First-principles data

According to PBEsol (partly with r2SCAN force constants) + T-matrix and Boltzmann transport, As_{i} in β-trisilicon tetranitride (charge +2, 1 unpaired electron, no free-carrier scattering, 1e20 defects/cm³) (remark: the same calculation in r2SCAN missed its lab check on dopants that give free carriers; the defect's scattering is probably a little low; leaves out scattering by the defect's spin or reorientation; this method makes the pure crystal's conductivity far too high; rough, as an atom is too loosely held to be harmonic) has an average rate of phonon scattering by defects at 2 THz of 2.8 ns⁻¹, an average rate of phonon scattering by defects at 3 THz of 63 ns⁻¹, an average rate of phonon scattering by defects at 4 THz of 12 ns⁻¹, an average rate of phonon scattering by defects at 6 THz of 38 ns⁻¹, an average rate of phonon scattering by defects at 8 THz of 75 ns⁻¹ and an average rate of phonon scattering by defects at 12 THz of 65 ns⁻¹.
According to r2SCAN-D4//ωB97X-D3(BJ), the gas-phase conversion of MoF5 to Mo(SiH3)F4 via silylation by Si2H6 with release of SiH3F (remark: not checked against measurements; part of the path wasn't followed, so the barrier may be higher) has a transition-state enthalpy at 298 K (relative to the separated reactants, doublet path) of 22.4 kJ/mol.